Calculated properties

* BaSrIn2Al2 (P4mm, No. 99): HSE12 density of states within about 0.4 eV of the Fermi energy 0.200 states/eV per atom
* ZrTi2NbN4 (P4/mmm, No. 123): r²SCAN atomic volume 10.6 Å^3/atom
* La3Y2LuSb3Bi3 (Cm, No. 8): vdW-DF-cx (remark: doubtful: it includes the strain energy of another functional's geometry) E_form -1.10 eV/atom
* HfZrN2 (P63/mmc, No. 194): GGA-PBEsol c33 502.9 GPa, c44 190.2 GPa, polycrystalline Poisson's ratio ν (Hill average) 0.217, polycrystalline P-wave velocity 7.006 km/s, polycrystalline transverse sound velocity 4.212 km/s, elastic Debye temperature θ_D 612.3 K
* RuNiSn4 (R-3m, No. 166): BEEF-vdW atomic volume 21.7 Å^3/atom
* YCoZnAl2 (I4mm, No. 107): GGA-PBEsol frequency of the lowest Γ-point optical mode (negative values denote imaginary frequencies) 108.2 cm⁻¹
* KLiF2 (C2/m): HSE crystal density 2.376 g cm⁻³, average distance from each atom to its closest neighbor 2.043 angstrom, lattice constant a 6.004 angstrom, lattice parameter b 11.87 angstrom, unit cell dimension c 5.122 angstrom, lattice angle β of the conventional cell 105.1 degrees
* Cu2CdSiSe4 (Pmn21), +3% uniaxial strain along [010]: HSE computed minimum direct energy gap 1.570 eV, ΔE vs. the undeformed cell 4.033 meV atom⁻¹, stress along the uniaxial loading direction (positive for tension) 1.891 GPa
* EuZn (P4/mmm, No. 123): HSE density of states within about 0.4 eV of the Fermi energy 0.577 states/eV per atom, highest spin moment of any atom 7.017 μ_B
* SrPtZn (P-6m2, No. 187): mBEEF atomic volume 24.1 Å^3/atom
* In4AlN2Sb3 (R3m, No. 160), same cell size and shape as In4AlN2As3: r²SCAN computed energy gap 0.00 eV
* Cd2Hg2S3Te (Pc, No. 7): PBEsol+D3(BJ) electron band mass 0.05 mₑ
* LaScIn2N4 (Cmmm, No. 65): HSE (remark: without LO-TO splitting) top zone-centre optical mode 616 cm⁻¹
* In2Ga2Te3Se3 (Cm, No. 8): PBEsol+D3(BJ) (remark: doubtful: it includes the strain energy of another functional's geometry) mixing enthalpy with respect to Cmc21 InGaSe3 and Cmc21 InGaTe3 20.79 meV atom⁻¹
* Pb2Ge3 (Imma, No. 74): DFT-LDA computed energy gap 0.00 eV
* V3Ru (Fm-3m): GGA-PBEsol ρ(300 K) 7.4 uOhm cm
* Si2MoWO10 (P-1): r²SCAN E_form -2.46 eV/atom
* TaRh2Ni (P4/mmm, No. 123): PET-OMat-S (machine-learned potential) E_form -0.53 eV/atom
* CaAgAl6 (P4/mmm, No. 123): r²SCAN atomic volume 19.9 Å^3/atom
* Sc2CuIn (P4/mmm, No. 123), at a pressure of 1 GPa: HSE atomic volume 19.7 Å^3/atom
* HfZrRh6 (P4/mmm, No. 123), same cell size and shape as HfNbRh6: rev-vdW-DF2 density of states within about 0.2 eV of the Fermi energy 0.818 states/eV per atom
* Ti2Zr2N (P4/mmm, No. 123): PET-MAD-S 1.6 (machine-learned potential) atomic volume 16.4 Å^3/atom
* Sc2RuNi (P4/mmm): PBEsol+DMFT highest long-lived on-site d-electron moment in the paramagnetic (PM) phase 0.030 μ_B, largest instantaneous d-shell moment m_inst 1.425 μ_B, quasiparticle mass enhancement 1/Z 1.091
* BaSrBiVO6 (R3, No. 146): HSE computed energy gap 3.03 eV
* SrPtAs (P63/mmc, No. 194): rSCAN density of states within about 0.2 eV of the Fermi energy 0.607 states/eV per atom
* Cu2CdTiS4 (I-42m): HSE computed energy gap 1.76 eV
* HfTi2AlB (P4/mmm, No. 123): GGA-PBEsol atomic volume 16.2 Å^3/atom
* Ga3Al2AsP4 (Imm2, No. 44): DFT-LDA (remark: doubtful: it includes the strain energy of another functional's geometry) E_form -0.46 eV/atom
* Ti3Zn (I4/mmm, No. 139): WC density of states within about 0.2 eV of the Fermi energy 0.948 states/eV per atom, Fermi velocity averaged over the Fermi surface 2.102 10⁵ m/s
* BeZn4SeTe4 (R3m, No. 160): r²SCAN E_form -0.57 eV/atom
* Ti2MoC (C2/m, No. 12), same cell size and shape as Ti2NbC: GGA-PBEsol density of states within about 0.2 eV of the Fermi energy 0.964 states/eV per atom, Fermi velocity averaged over the Fermi surface 2.856 10⁵ m/s, Drude plasma energy ħω_p averaged over directions 4.418 eV, bulk resistivity × MFP, directional mean 8.185 10⁻¹⁶ Ω m²
* BeHgS2 (Cm, No. 8): HSE computed minimum direct energy gap 2.084 eV